Computed values

TASK gives a C-site vacancy close to the SiO2/4H-SiC interface, model 3 with SiO2 on both polar faces (6.4 Å deep in 4H-SiC from interface 1, SiO2 on the (0001) Si face, 4-fold Si-coordinated site) (remark: one site in one model; shallow levels aren't counted) a stable charge state q at E_F = E_V (4H-SiC) of 2 e and a stable charge state at the CBM of 4H-SiC of -2 e.